{"formula": "antipolar Pbca phase of HfO2 with 3.12% of the cations replaced by La, another 3.12% by Sc and 1.56% of the O atoms removed for charge compensation", "case": "fully relaxed Hf30LaScO63 supercell, one special quasi-random structure", "xc": "r2SCAN+rVV10", "crystal volume per cation-sublattice site [Å³]": 33.16}
{"formula": "amorphous SiO2 with 4.1 OH per nm²", "case": "reaction O-[C5H13O2Si]* + Hf(OtBu)4 → O-Hf(OtBu)3* + [C5H13O2Si]OtBu (Hf(OtBu)4 = tetrakis(tert-butoxo)hafnium) at a full inhibitor layer of trimethoxy(propyl)silane (bound by Si(nPr)(OMe)3 + H* → SiC5H13O2* + CH4O; 2.8 per nm²), 1.45 nm² cell, gas at 10 Pa", "xc": "transition-state theory on HSE06-D3(BJ)//r2SCAN+rVV10", "remark": "not checked against measurements; from a constrained structure, not a true saddle; one patch of a glass that a learned potential made; the final products' energy is unknown; the slab has a lower form; with estimated vibrations", "log₁₀ of the net reaction rate per surface site (s⁻¹) at 150 °C, side reactions ignored": -67.4, "log₁₀ of the net reaction rate per surface site (s⁻¹) at 250 °C, side reactions ignored": -56.1, "log₁₀ of the net reaction rate per surface site (s⁻¹) at 350 °C, side reactions ignored": -48.4}
{"formula": "4H-carborundum", "case": "O–vacancy complex (OC–VC), 4H polytype, charge +1, spin 1/2, on the hexagonal site of C and the quasi-cubic site of C, about Cs symmetry, nucleus: C with 4 Si at 1.87 to 1.90 Å, 1.87 Å from the atom with the most spin, mean of 2 alike", "xc": "HSE06", "¹³C isotropic hyperfine parameter a_iso [MHz]": 25.7, "dipolar part of the ¹³C hyperfine interaction, (A∥ − A_iso)/2 [MHz]": 5.34, "site spin magnetisation (Voronoi-cell integration) [electrons]": 0.054, "integrated s spin density inside the atomic PAW sphere [electrons]": 0.004, "p-orbital spin population in the atom's PAW sphere [electrons]": 0.027}
{"formula": "2H-phase WSe2 (P63/mmc) with 2.08% As-for-Se substitution (dopant concentration 6.7×10²⁰ cm⁻³)", "case": "layered bulk, neutral dopants in a periodic supercell, undoped r2SCAN+rVV10 lattice parameters, without SOC", "xc": "LAK on r2SCAN+rVV10 geometries", "remark": "not checked against measurements; the sampled k-points may miss some valleys", "ε_v − ε_F for the undoped host with a jellium background at matched hole concentration [eV]": 0.302}
{"formula": "W3 cluster on Cu(100)", "case": "lowest-energy structure found, unreacted with the surface", "xc": "RPBE", "remark": "the same calculation in r2SCAN+rVV10 missed its lab check", "E_b/n relative to isolated adatoms (positive = attractive) [eV]": 2.06, "binding energy of one atom to the rest of the adsorbed cluster, relative to an isolated adatom (positive if bound) [eV]": 2.97, "excess energy per atom relative to the bulk metal [eV]": 2.62, "average energy per atom needed to remove all atoms of the cluster from the surface to vacuum as free atoms [eV]": 5.03}
{"formula": "vacancy–substitutional complex V_Te–Ta_Mo in a freestanding 2H-MoTe2 sheet", "xc": "r2SCAN+rVV10", "remark": "not checked against measurements", "formation energy when neutral (from bcc Ta, bcc Mo and solid Te) [eV]": 2.25}
{"formula": "gaseous IrF2", "case": "name: iridium difluoride", "xc": "r2SCAN-D4//ωB97X-D3(BJ)", "remark": "not checked against measurements; includes a large, rough spin-orbit shift", "vertical electron affinity [eV]": 2.75, "vertical detachment energy (VDE) of the anion [eV]": 2.57}
{"formula": "rock salt AlN with Gd on 4.17% of the cation sites", "case": "stress-free, one quasi-random Al46Gd2N48 cell", "xc": "r2SCAN+rVV10", "mean Bader charge on Al atoms [e]": 2.54, "mean Bader charge on Gd atoms [e]": 1.87, "mean Bader charge on N atoms [e]": -2.51}
{"formula": "Ge(110) with a monolayer of H (one on each outermost Ge atom)", "case": "etch step (*Ge)(*GeH)2GeH + NH3(g) → (*Ge)(*GeH)GeH(NH2) + *GeH2 (NH3 breaking the Ge-Ge chain bond), periodic slab with a lateral area of 1.36 nm²", "xc": "transition-state theory on rev-vdW-DF2//r2SCAN+rVV10", "remark": "r2SCAN+rVV10 missed its lab check on barriers", "log₁₀[r(1 Torr, 25 °C)/s⁻¹] for reaction from the gas phase (r per free site)": -25.1, "log₁₀[r(1 Torr, 250 °C)/s⁻¹] for reaction from the gas phase (r per free site)": -13.3, "log₁₀[r(1 Torr, 600 °C)/s⁻¹] for reaction from the gas phase (r per free site)": -6.9, "log10(k/s⁻¹) for barrier crossing from the adsorbed state at 25 °C": -18.6}
{"formula": "a-MoO3 with 4.1 OH/nm² (Mo native oxide model)", "case": "reaction [C4H9S]* + MoCl5 → Cl* + [C4H9S]MoCl4 at a full inhibitor layer of butanethiol (bound by BuSH + OH* → C4H9S* + H2O; 4.1 per nm²), less one molecule per cell,, supercell area 1.46 nm², p_gas = 10 Pa", "xc": "transition-state theory on optB88-vdW//r2SCAN+rVV10", "remark": "not checked against measurements; a structure isn't fully relaxed; one patch of a glass that a learned potential made; other bonds change too; with estimated vibrations", "log₁₀ of the net reaction rate per surface site (s⁻¹) at 250 °C, side reactions ignored": 1.4, "log₁₀ of the net reaction rate per surface site (s⁻¹) at 400 °C, side reactions ignored": 1.6, "log₁₀ of the net reaction rate per surface site (s⁻¹) at 550 °C, side reactions ignored": 1.3}
{"formula": "CH3CHCH2N(CH3)CH3(ads) → CH3CHCHN(CH3)CH3(ads) + H(ads) on Al-terminated θ-phase CuAl2(001)", "xc": "RPBE//rev-vdW-DF2", "remark": "not checked against measurements", "energy change of the surface reaction, each species adsorbed on its own [eV]": 0.57}
{"formula": "clean α-Al2O3(0001) surface", "case": "etch step (*Br)2(*O)3AlBr → the surface without it + AlBr3(g) (AlBr3 leaving; once the site has reacted with 3 HBr), periodic slab with a lateral area of 1.37 nm²", "xc": "HSE06-D3(BJ)//r2SCAN+rVV10", "remark": "other bonds change too", "calculated E_LUMO − E_HOMO of the reacted thin slab (surface states counted, any gas product removed) [eV]": 5.03, "highest occupied energy level of the slab relative to vacuum after the reaction step and removal of any gaseous product [eV]": -6.59, "slab LUMO energy vs. vacuum after reaction, with any gas-phase product removed [eV]": -1.57}
{"formula": "amorphous InGaZnO_x (In/Ga/Zn molar ratio 2/2/1)", "case": "In atom (bonded to 5 O and 1 H; to 5 O without the defect; 2.22 Å from the defect) at interstitial H (charge -1; as H on metal; nearest metals In at 1.9 Å, In at 2.0 Å, In at 2.2 Å, Zn at 2.9 Å and Ga at 3.2 Å)", "xc": "HSE06 on r2SCAN geometries", "remark": "such values missed their lab check, which had only other elements; a learned potential made the glass; usually not the lowest form at this charge; the sign means little, as η is near 1", "indium-115 quadrupolar coupling C_Q [MHz]": -167}
{"formula": "one carbon atom introduced into the amorphous WSi2 structure", "case": "in one cell, at the highest saddle of the easiest endless path, with nearby atoms W 1.95, W 1.97, W 2.24, W 2.38 Å away", "xc": "r2SCAN", "remark": "a learned potential made the glass", "Bader charge Q_B of carbon [e]": -1.35, "approximate V̄_C per atom [Å³]": 7.7, "max. host atom displacement (Si moves most) [Å]": 0.79}
{"formula": "H-free amorphous silicon oxycarbide with 9 at.% C (Si42C10O64 model)", "case": "reaction Si-C + HF → Si-F + H-C of one molecule with one Si-C bond, at a representative 1.89 Å Si–C bond, with the attacked Si coordinated by 3 O and 1 C, and the leaving C by 4 Si at 107°, 114° and 117° to that bond", "xc": "r2SCAN+rVV10", "remark": "this method missed its lab check on reaction energies; the glass is a bond-switching model", "E(product) − E(empty glass) − E(free molecule) [eV]": 0.25}
{"formula": "O vacancy with added 2 H near the interface of orthorhombic Hf0.5Zr0.5O2(100) on amorphous SiO2", "case": "0.3 Å from interface 1, on the orthorhombic Hf0.5Zr0.5O2 side", "xc": "HSE06", "remark": "one site in one model", "net spin magnetic moment in charge state +2 [μB]": 0.00}